DFT results

crystal; space group; case; theory; remark; isotropic part of the ¹¹⁵In hyperfine interaction [MHz]; b(¹¹⁵In) (A∥ = a + 2b) [MHz]
cubic diindium trioxide; -; Mn dopant on an In site, charge 0, spin 2, on the In site with 6 O at a mean 2.19 Å, about C2 symmetry, nucleus: In with 6 O at 2.13 to 2.25 Å, 3.31 Å from the atom with the most spin, mean of 2 alike; r²SCAN on HSE06 geometries; the isotropic part lacks core polarization; 27.5; 1.03
InGaZnO₄ (indium gallium zinc oxide); P2/m; zinc divacancy (V_Zn–V_Zn), Ga and Zn ordered in rows, charge -1, spin 1/2, about C1 symmetry, nucleus: In with 6 O at 2.07 to 2.30 Å, 3.9 Å from the atom with the most spin; HSE06; the isotropic part lacks core polarization; -4.91; 0.22